tetragonal WSi2 / RPBE (remark: not checked against measurements) / Fermi surface area summed over both spins 6.24 Å⁻² / mean Fermi velocity 7.23 ×10⁵ m/s / density of states at the Fermi level 0.0757 states/(eV atom)
MgNi2Sn (Fm-3m) / DFT-PBEsol (remark: not checked against measurements) / Fermi surface area summed over both spins 37.6 Å⁻² / mean Fermi velocity 7.00 ×10⁵ m/s / density of states at the Fermi level 0.482 states/(eV atom)
Ti3SiC2 (P63/mmc) / RPBE (remark: not checked against measurements) / Fermi surface area summed over both spins 19.6 Å⁻² / mean Fermi velocity 5.27 ×10⁵ m/s / density of states at the Fermi level 0.374 states/(eV atom)
Rh / hybrid DFT (HSE06) (remark: not checked against measurements) / Fermi surface area summed over both spins 85.3 Å⁻² / mean Fermi velocity 8.67 ×10⁵ m/s / density of states at the Fermi level 0.910 states/(eV atom)
Mo3B2 (P4/mbm) / LAK (remark: not checked against measurements) / Fermi surface area summed over both spins 34.9 Å⁻² / mean Fermi velocity 6.20 ×10⁵ m/s / density of states at the Fermi level 0.448 states/(eV atom)
TiRe (Pm-3m) / DFT (r2SCAN) (remark: not checked against measurements) / Fermi surface area summed over both spins 48.8 Å⁻² / mean Fermi velocity 7.74 ×10⁵ m/s / density of states at the Fermi level 0.715 states/(eV atom)
SrNi2Ge (P63/mmc) / r2SCAN + SOC (remark: not checked against measurements) / Fermi surface area summed over both spins 28.0 Å⁻² / mean Fermi velocity 6.23 ×10⁵ m/s / density of states at the Fermi level 0.554 states/(eV atom)
YNi4B (P6/mmm) / DFT (r2SCAN) (remark: not checked against measurements) / Fermi surface area summed over both spins 19.2 Å⁻² / mean Fermi velocity 4.32 ×10⁵ m/s / density of states at the Fermi level 0.364 states/(eV atom)
beta′-AgCd / DFT (r2SCAN) (remark: not checked against measurements; the lattice has imaginary phonons at 295 K in one or more functionals) / Fermi surface area summed over both spins 33.6 Å⁻² / mean Fermi velocity 16.0 ×10⁵ m/s / density of states at the Fermi level 0.247 states/(eV atom)
Heusler MgNi2In (Fm-3m) / r2SCAN + SOC (remark: not checked against measurements) / Fermi surface area summed over both spins 40.0 Å⁻² / mean Fermi velocity 6.64 ×10⁵ m/s / density of states at the Fermi level 0.561 states/(eV atom)
RhBe (Pm-3m) / DFT-PBEsol (remark: not checked against measurements) / Fermi surface area summed over both spins 58.4 Å⁻² / mean Fermi velocity 8.11 ×10⁵ m/s / density of states at the Fermi level 0.706 states/(eV atom)
AuCu3-type YIn3 (Pm-3m) / LAK (remark: not checked against measurements) / Fermi surface area summed over both spins 26.2 Å⁻² / mean Fermi velocity 9.78 ×10⁵ m/s / density of states at the Fermi level 0.473 states/(eV atom)
PdIn (Pm-3m) / RPBE (remark: not checked against measurements) / Fermi surface area summed over both spins 33.4 Å⁻² / mean Fermi velocity 10.1 ×10⁵ m/s / density of states at the Fermi level 0.427 states/(eV atom)
Heusler LiAg2In (Fm-3m) / RPBE (remark: not checked against measurements) / Fermi surface area summed over both spins 30.3 Å⁻² / mean Fermi velocity 12.4 ×10⁵ m/s / density of states at the Fermi level 0.300 states/(eV atom)
LiAg2Al (Fm-3m) / RPBE (remark: not checked against measurements) / Fermi surface area summed over both spins 33.6 Å⁻² / mean Fermi velocity 12.2 ×10⁵ m/s / density of states at the Fermi level 0.287 states/(eV atom)
beta1-NiZn (P4/mmm) / r2SCAN + SOC (remark: not checked against measurements) / Fermi surface area summed over both spins 31.1 Å⁻² / mean Fermi velocity 8.33 ×10⁵ m/s / density of states at the Fermi level 0.273 states/(eV atom)